| crystal | system | theory | remark | result |
|---|---|---|---|---|
| non-crystalline InGaZnO4 | Ga atom (bonded to 4 O; 3.40 Å from the defect) at an O vacancy (charge +2; the missing O was bonded to 1 In, 1 Ga and 1 Zn; nearest metals In at 1.7 Å, Zn at 2.1 Å, Zn at 3.0 Å, Ga at 3.1 Å and Ga at 3.4 Å) | LAK on r2SCAN geometries | such values missed their lab check; a learned potential made the glass; includes a lasting rearrangement of the glass | ⁷¹Ga NMR quadrupolar coupling parameter C_Q -13.9 MHz |
| a-InGaZnO (In:Ga:Zn = 1:3:2) | Ga atom (with a share of the trapped electrons; neighbours O at 1.85, 2.01 and 2.08 Å; nearest metal Zn at 2.57 Å; 1.59 Å from the defect) at an O vacancy holding one H (charge -1; as H on metal; the missing O was bonded to 1 In, 1 Ga and 1 Zn; nearest metals Zn at 1.5 Å, Ga at 1.6 Å, In at 2.4 Å, Ga at 3.1 Å and Zn at 3.3 Å) | DFT-r2SCAN | such values missed their lab check; a learned potential made the glass; the structure isn't a minimum in HSE06; metals trap two of the electrons, and in HSE06 such forms are almost never as stable as charge +1 | ⁷¹Ga NMR quadrupolar coupling parameter C_Q -29.0 MHz; EFG asymmetry parameter η 0.59 |
| amorphous In-Ga oxide (In:Ga = 1:5) | Ga atom (bonded to 4 O; 3.39 Å from the defect) at interstitial H (charge +1; as a hydroxyl; nearest metals Ga at 2.3 Å, Ga at 2.4 Å, Ga at 2.5 Å, Ga at 2.8 Å and Ga at 3.4 Å) | LAK on r2SCAN geometries | such values missed their lab check; a learned potential made the glass; includes a lasting rearrangement of the glass | ⁷¹Ga NMR quadrupolar coupling parameter C_Q 16.8 MHz |
| amorphous Ga2O3 | Ga atom (bonded to 5 O; 3.26 Å from the defect) at interstitial H (charge +1; as a hydroxyl; nearest metals Ga at 2.3 Å, Ga at 2.4 Å, Ga at 2.5 Å, Ga at 2.7 Å and Ga at 3.1 Å) | LAK on r2SCAN geometries | such values missed their lab check; a learned potential made the glass | ⁷¹Ga NMR quadrupolar coupling parameter C_Q -7.1 MHz |
| amorphous In-Ga-Zn oxide (In:Ga:Zn = 2:1:1) | Ga atom (bonded to 5 O at 1.86 to 2.33 Å), defect-free, quenched sample 6 | HSE06 on r2SCAN geometries | such values missed their lab check; a learned potential made the glass | ⁷¹Ga NMR quadrupolar coupling parameter C_Q 24.5 MHz |
| a-Ga-Zn-O (cation ratio Ga:Zn = 1:1) | Ga atom (bonded to 4 O at 1.81 to 1.89 Å), sample 2, generated by quenching, no defect introduced | HSE06 on r2SCAN geometries | such values missed their lab check; a learned potential made the glass | ⁷¹Ga NMR quadrupolar coupling parameter C_Q 18.8 MHz |
| a-InGaZnO (In:Ga:Zn = 1:2:1) | Ga atom (with a share of the trapped electrons; neighbours O at 1.86, 1.99, 2.03 and 2.07 Å; nearest metal Ga at 2.61 Å; 1.84 Å from the defect) at an O vacancy (charge 0; the missing O was bonded to 3 Ga; nearest metals Ga at 1.6 Å, Ga at 1.8 Å, Ga at 2.4 Å, Zn at 2.7 Å and Ga at 3.5 Å) | DFT-r2SCAN | such values missed their lab check; a learned potential made the glass | ⁷¹Ga NMR quadrupolar coupling parameter C_Q 19.8 MHz; EFG asymmetry parameter η 0.82 |
| a-InGaZnO (In:Ga:Zn = 1:1:2) | Ga atom (bonded to 4 O at 1.82 to 1.91 Å), sample 4, generated by quenching, no defect introduced | LAK on r2SCAN geometries | such values missed their lab check; a learned potential made the glass | ⁷¹Ga NMR quadrupolar coupling parameter C_Q 19.0 MHz |